Zn₁₃Cu (C2/m) by DFT (r2SCAN) → nearest neighbours (Zn–Zn) 2.49 Å, nearest neighbours (Cu–Zn) 2.55 Å